Simulation summary

- amorphous HfO2 with 6.7 OH/nm², reaction [C4H9S]* + HfCpCl3 → Cl* + [C4H9S]Hf(C5H5)Cl2 (HfCpCl3 = trichloro(cyclopentadienyl)hafnium) at a full inhibitor layer of butanethiol (bound by BuSH + OH* → C4H9S* + H2O; 3.3 per nm²), less one molecule per cell,, 1.19 nm² supercell: optB88-vdW//r²SCAN+rVV10 (remark: not checked against measurements; an unconfirmed saddle; one patch of a glass that a learned potential made) transition-state energy (relative to the separated reactants) -0.32 eV, activation barrier (from the adsorbed state) 1.23 eV
- clean Ru(0001) surface, H2O adsorbed on a full inhibitor layer of benzenethiol (bound by PhSH → C6H5S* + ½ H2; 1.9 per nm²), 1.57 nm² supercell: r²SCAN+rVV10 (remark: this method missed its lab check on layers' densities and losses) molecular adsorption energy (negative if bound) -0.39 eV
- (0001) facet of wurtzite-type ZnO bearing 5.6 bridging hydroxyl (OH) groups per square nanometer, (cyclopentadienyl)tris(dimethylamido)hafnium adsorbed, 1.08 nm² supercell: optB88-vdW//r²SCAN+rVV10 (remark: not checked against measurements; a lower, reacted state exists; includes a rearrangement of the surface; the adsorbed molecule has a nearly broken bond; the polar slab has an unscreened field) molecular adsorption energy (negative if bound) -2.21 eV
- β-Si3N4(0001) with surface group densities of 6.0 nm⁻² (OH) and 6.0 nm⁻² (NH), reaction O-H* + Ru(C6H6)(chd) → O-Ru(C6H6)(chd·H)* (Ru(C6H6)(chd) = (benzene)(1,3-cyclohexadiene)ruthenium), 1.50 nm² slab cell, gas phase at 10 Pa: transition-state theory on ωB97M-V//r²SCAN+rVV10 (remark: r2SCAN+rVV10 missed its lab check on sticking probabilities; a lower path may exist; the saddle may be that of another motion; the slab has a lower form) Arrhenius activation energy of the reaction from the adsorbed state (250 °C) 0.84 eV, log10 of the rate constant of the reaction from the adsorbed state in s⁻¹ (250 °C) 4.5, log10 of the reverse rate constant in s⁻¹ (250 °C) 11.3, log10 of the forward rate per site in s⁻¹, ignoring the reverse reaction (250 °C) -2.2
- methylated amorphous SiO2 (a model of SiOCH), with 2.8 Si-CH3 and 1.4 OH per nm², bis(acetylacetonato)dicarbonylruthenium adsorbed on a full inhibitor layer of acetic acid (bound by AcOH + OH* → C2H3O2* + H2O; 0.7 per nm²), 1.45 nm² cell: transition-state theory on ωB97M-V//r²SCAN+rVV10 (remark: not checked against measurements; crowded by its periodic images; one patch of a glass that a learned potential made; the slab may have a lower form; with estimated vibrations) Arrhenius activation energy of molecular desorption (250 °C) 0.93 eV, log10 of the rate constant of molecular desorption in s⁻¹ (150 °C) 7.6, log10 of the rate constant of molecular desorption in s⁻¹ (250 °C) 9.7, log10 of the rate constant of molecular desorption in s⁻¹ (350 °C) 11.2
- clean Cu(100) surface, reaction [C4H9S]* + HfCl4 → Cl* + [C4H9S]HfCl3 at a full inhibitor layer of butanethiol (bound by BuSH → C4H9S* + ½ H2; 5.9 per nm²), 1.01 nm² supercell: rev-vdW-DF2//r²SCAN+rVV10 (remark: not checked against measurements) reaction energy (from the separated reactants to the separated products) 0.67 eV
- clean TiN(100) surface, reaction Ru(tmm)(CO)3 → Ru(tmm)(CO)2* + CO* (Ru(tmm)(CO)3 = tricarbonyl(trimethylenemethane)ruthenium) at a full inhibitor layer of dichlorodimethylsilane (bound by SiMe2Cl2 → SiC2H6Cl* + Cl*; 1.7 per nm²), less one molecule per cell,, 1.78 nm² supercell: r²SCAN+rVV10 (remark: not checked against measurements; from a constrained structure, not a true saddle; its electronic state is in doubt) activation barrier (from the adsorbed state) 0.93 eV
- 4H-SiC(0001) surface with one OH group bonded to each topmost Si, reaction Mo(PhEt)2 → Mo(PhEt)* + PhEt (Mo(PhEt)2 = bis(ethylbenzene)molybdenum), 0.98 nm² slab cell, gas phase at 10 Pa: transition-state theory on optB88-vdW//r²SCAN+rVV10 (remark: r2SCAN+rVV10 missed its lab check on sticking probabilities; a lower path may exist; an electron probably moves on adsorption; crowded by its periodic images; on the hexagonally stacked one of this polytype's two terraces; the path was followed in a higher electronic state; the saddle covers only part of the step; the saddle may be that of another motion) Arrhenius activation energy of the reaction from the adsorbed state (250 °C) 2.23 eV, log10 of the rate constant of the reaction from the adsorbed state in s⁻¹ (250 °C) -8.1
- clean W(110) surface, MoOCl4 adsorbed on a full inhibitor layer of aniline (bound by aniline → C6H6N* + ½ H2; 2.7 per nm²), 1.48 nm² supercell: r²SCAN+rVV10 (remark: not checked against measurements; the inhibitors move aside, over an unknown barrier) molecular adsorption energy (negative if bound) -3.51 eV
- bare C54-TiSi2(001), methoxo(methyl)bis(methylcyclopentadienyl)hafnium adsorbed, 1.57 nm² cell: optB88-vdW//r²SCAN+rVV10 (remark: not checked against measurements; a lower, reacted state exists; the slab has a lower form) molecular adsorption energy (negative if bound) -1.81 eV
- bare Mo(110), MoO2Cl2 adsorbed on a full inhibitor layer of (dimethylamino)dimethyl(octyl)silane (bound by SiMe2(nOct)(NMe2) → SiC12H28N* + ½ H2; 2.6 per nm²), 1.54 nm² cell, gas at 10 Pa: transition-state theory on optB88-vdW//r²SCAN+rVV10 (remark: not checked against measurements; the adsorbed precursor is ionized, so this holds only at about one per cell; with estimated vibrations) log10 of the equilibrium fractional coverage by the intact molecule, ignoring reactions (400 °C) -2.4
- amorphous Al2O3 with 7.2 OH/nm², reaction butanal → butanal* (bound by its C and its O, with one of the surface's OH pulled off it and onto the C in the product's settled form), 1.11 nm² slab cell, gas phase at 10 Pa: transition-state theory on optB88-vdW//r²SCAN+rVV10 (remark: r2SCAN+rVV10 missed its lab check on sticking probabilities; includes a surface proton's move; one patch of a glass that a learned potential made; the product can fall back, so it assumes a further step that takes 1 s; the slab has a lower form) log10 of the net rate per site in s⁻¹, ignoring competing reactions (150 °C) -6.1, log10 of the net rate per site in s⁻¹, ignoring competing reactions (250 °C) -7.0, log10 of the net rate per site in s⁻¹, ignoring competing reactions (350 °C) -8.2, log10 of the net rate per site in s⁻¹, ignoring competing reactions (450 °C) -9.1
- bare Rh(111), reaction [C5H14NSi]* + HfCl4 → Cl* + [C5H14NSi]HfCl3* at a full inhibitor layer of (dimethylamino)trimethylsilane (bound by SiMe3(NMe2) → SiC5H14N* + ½ H2; 2.0 per nm²), 0.99 nm² cell, gas at 10 Pa: transition-state theory on rev-vdW-DF2//r²SCAN+rVV10 (remark: not checked against measurements; its electronic state is in doubt; r2SCAN+rVV10's magnetism here may be an artefact; with estimated vibrations) log10 of the rate constant of the reaction from the adsorbed state in s⁻¹ (250 °C) 1.8
- H–Si(110) (every top-layer Si singly H-terminated), reaction Si-H* + MoCl5 → Si-Cl* + MoHCl4, 1.25 nm² supercell: r²SCAN+rVV10 Si-Cl distance at the transition state (a bond that the reaction forms) 2.90 Å, Mo-H distance at the transition state (a bond that the reaction forms) 1.82 Å, Si-H distance at the transition state (a bond that the reaction breaks) 1.65 Å, lower bound on the transition state's imaginary frequency 142 cm-1
- H-terminated Si0.5Ge0.5(100)-(2×1) (one H per dimer atom), reaction Ge-H* + MoOCl4 → Ge-Cl* + MoHOCl3, 1.22 nm² supercell: optB88-vdW//r²SCAN+rVV10 (remark: not checked against measurements; one random arrangement of the alloy) reaction energy (from the separated reactants to the adsorbed products) -0.59 eV, reaction energy (from the separated reactants to the separated products) -0.10 eV, desorption energy of the gaseous product 0.49 eV
- AlN(0001), with NH2 on three in four of the top Al atoms and NH3 on the rest, reaction Mo(PhEt)2 → Mo(PhEt)* + PhEt (Mo(PhEt)2 = bis(ethylbenzene)molybdenum), 1.00 nm² cell: rev-vdW-DF2//r²SCAN+rVV10 (remark: r2SCAN+rVV10 missed its lab check on barriers; a higher saddle may lie on the way; a lower path may exist; an unconfirmed saddle; the polar slab has an unscreened field) activation barrier (from the adsorbed state) 1.98 eV
- amorphous MoO3 with 4.1 OH per nm² (a model of molybdenum's native oxide), carrying the product of O-H* + Ru(dmpd)2 → O-Ru(dmpd)* + Hdmpd, reaction Ru(dmpd)* + H2 → RuH(dmpd)* + H* (with that H on an atom that held the fragment), 1.46 nm² supercell: HSE06-D3(BJ)//r²SCAN+rVV10 (remark: not checked against measurements; one patch of a glass that a learned potential made; the precursor's own reaction is doubtful) reaction energy (from the separated reactants to the adsorbed products) -0.97 eV
- hydroxylated h-La2O3(0001) with 10.0 OH nm⁻², reaction Ru(dmbd)(CO)3 → Ru(dmbd)(CO)2* + CO (Ru(dmbd)(CO)3 = tricarbonyl(2,3-dimethylbutadiene)ruthenium), 1.20 nm² supercell: r²SCAN+rVV10 (remark: the slab has a lower form; the surface has many forms, and lower ones may exist) Bader charge of the reacting O atom at the transition state -1.25 e, Bader charge of the reacting Ru atom at the transition state 0.88 e, Bader charge of the reacting C atom at the transition state 1.07 e
- clean Co(0001) surface, H2O adsorbed on a full inhibitor layer of acetic acid (bound by AcOH → C2H3O2* + ½ H2; 6.8 per nm²), 1.47 nm² supercell: RPBE//r²SCAN+rVV10 (remark: r2SCAN+rVV10 missed its lab check on layers' densities and losses) molecular adsorption energy (negative if bound) 0.22 eV